DFT results

We ran r2SCAN on W₃VTa (space group #63) and found that its theoretical band gap with spin-orbit coupling is 0.00 eV.